| formula | symmetry | system | method | remark | A_iso(⁶⁹Ga) [MHz] | axial hyperfine coupling constant b of ⁶⁹Ga (with A∥ = a + 2b) [MHz] |
|---|---|---|---|---|---|---|
| wurtzite GaN | P63mc | Li on Ga's site, charge +1, spin 3/2, about Cs symmetry, nucleus: Ga with 4 N at 1.93 to 1.95 Å, 1.95 Å from the atom with the most spin | hybrid DFT (HSE06) | a lower, rearranged state exists; the ground state is unsure; the isotropic part lacks core polarization | -31.7 | 0.37 |
| InGaZnO4 | P2/m | vacancy of In, Ga and Zn ordered in rows, charge -2, spin 1/2, on the In site with 6 O at a mean 2.19 Å, about Cs symmetry, nucleus: Ga with 5 O at 1.87 to 2.17 Å, 4.8 Å from the atom with the most spin, mean of 2 alike | DD-PBE0 on HSE06 geometries | the isotropic part lacks core polarization | -2.89 | 0.21 |
| beta-Si3N4 | P63/m | Ga on Si's site, charge 0, spin 1/2, about Cs symmetry, nucleus: Ga with 4 N at 1.85 to 1.95 Å, part of the defect, 1.95 Å from the atom with the most spin | DD-PBE0 on HSE06 geometries | the isotropic part lacks core polarization | -58.0 | -1.86 |
| β-gallium oxide | C2/m, #12 | Ga vacancy paired with a H interstitial, charge -1, spin 1/2, on the Ga site with 4 O at a mean 1.84 Å, about Cs symmetry, nucleus: Ga with 6 O at 1.95 to 2.05 Å, part of the defect, 3.66 Å from the atom with the most spin | hybrid DFT (HSE06) | the isotropic part lacks core polarization | -1.71 | 0.39 |
| gallium arsenide | - | Ga vacancy, charge -2, spin 1/2, about C3v symmetry, nucleus: Ga with 4 As at 2.45 to 2.46 Å, 4.73 Å from the atom with the most spin, mean of 3 alike | DD-PBE0 on HSE06 geometries | sensitive to the k-mesh; the isotropic part lacks core polarization | -10.4 | -0.24 |
| gallium phosphide | - | gallium–phosphorus divacancy, charge +1, spin 1/2, about Cs symmetry, nucleus: Ga with 4 P at 2.31 to 2.41 Å, 4.48 Å from the atom with the most spin, mean of 2 alike | hybrid DFT (HSE06) | the isotropic part lacks core polarization | -16.5 | -0.45 |
| diamond cubic Si | Fd-3m | Ga on Si's site next to In on Si's site, charge -1, spin 1/2, about C3v symmetry, nucleus: Ga with 3 Si at 2.36 to 2.37 Å and 1 In at 2.68 Å, part of the defect and with the most spin | hybrid DFT (HSE06) | the isotropic part lacks core polarization | 30.5 | 83.8 |